cubic intermetallic Re3Pt (space group Pm-3m, #221)
functional: PBEsol
V/N: 14.5 A^3/atom

tetragonal As2OYb4 (space group I4/mmm, #139)
functional: r²SCAN+D4
effective mass of electrons: 0.22 mₑ